Simulation summary

| compound | system | functional | remark | energy relative to the wurtzite phase [meV per formula unit] |
|---|---|---|---|---|
| NaCl-type AlN with Y substituting 8.33% of the cations | zero pressure, one Al44Y4N48 SQS | LDA | the same calculation in r2SCAN+rVV10 missed its lab check | 255.2 |
| Ca+Ti co-substituted AlN in the zinc blende structure (cation site fractions: Ca 12.5%, Ti 12.5%) | zero pressure, one Al36Ca6Ti6N48 SQS | r2SCAN | not checked against measurements | 59.9 |
| rock-salt AlN co-doped with 4.17 at.% Zn and 4.17 at.% Zr (cation basis) | zero pressure, one Al44Zn2Zr2N48 SQS | r2SCAN | the same calculation in r2SCAN+rVV10 missed its lab check | 356.6 |
| layered hexagonal (held flat) AlN with In on 41.7% of the cation sites | stress-free, one quasi-random Al28In20N48 cell | LDA | not checked against measurements | 329.7 |